Simulation summary

DFT-HSE06 run on 3C-SiC (F-43m), interstitial Ta, with the pure elements as reservoirs (remark: a lower state may be missing; a hybrid suits this metal reservoir poorly; not checked against measurements) finished: formation energy (charge 0, Fermi level at VBM) = 10.83 eV